Calculated properties

At the PET-OMAD-S (machine-learned potential) level, wolframite InTaO4 shows an isotropic shear modulus μ (Hill approximation) of 68.47 GPa, a Young's modulus (Voigt–Reuss–Hill average) of 181.8 GPa, a Poisson's ratio from the Hill-averaged bulk and shear moduli of 0.327, a longitudinal sound velocity vl (polycrystalline) of 5.689 km/s, a S-wave velocity of the polycrystalline material of 2.883 km/s and a Debye temperature ΘD from the average sound velocity of 419.2 K.

At the HSE06 level, CsAgHfF6 [P312, No. 149] (+4.5% shear strain between [1-100] and [11-20]) shows a calculated min. direct gap of 5.444 eV, an E_strain of 0.799 meV/atom and a σ_shear of 0.251 GPa.

According to optB88-vdW, VTiWSi6 [P2, No. 3] (remark: doubtful: it includes the strain energy of another functional's geometry) has a ΔEf of -0.31 eV atom⁻¹.

At the HSE06 level, Ca4N2ClI [P-6m2] (-3% uniaxial strain along [11-20], other dimensions held) shows a lowest zone-centre optic mode frequency (negative when imaginary) of 62.70 cm-1.

At the vdW-DF3-opt2 level, In3BN4 [P-43m, No. 215] (at 3 GPa) shows an average volume per atom of 12.3 A^3/atom.

According to HSE06, Ca2RhLiN [P4/mmm, No. 123] (on the lattice of Ca2RhAgN) has a calculated electronic band gap of 0.00 eV.

At the r2SCAN+D3(BJ)-ATM level, NaCa2AgBr6 [R3, No. 146] shows an average high-frequency dielectric constant of 3.180, a mean long-wavelength refractive index of 1.783 and a linear birefringence (e-ray index minus o-ray index) of -0.004.

At the SevenNet-0 (machine-learned potential) level, Hg5Se4Te [R3m, No. 160] shows a B0 of 40 GPa.

According to r2SCAN, Ba3MoS6 [C2/m, No. 12] has a ΔEf of -1.52 eV atom⁻¹.

At the r2SCAN+rVV10 level, PdNi2Ga [P4/mmm] (on the lattice of PdNi2Al) shows a calculated electronic band gap of 0.00 eV.

At the PBEsol level, ZnGa3Y4 [Imm2, No. 44] shows a calculated electronic band gap of 0.00 eV.

At the PBEsol+SOC level, ZnFeP2O7 [P1, No. 1] (remark: doubtful: it includes the strain energy of another functional's geometry) shows a ΔH_mix relative to Fe2P2O7 (C2/m) and Zn2P2O7 (C2/m) of 6.071 meV/atom.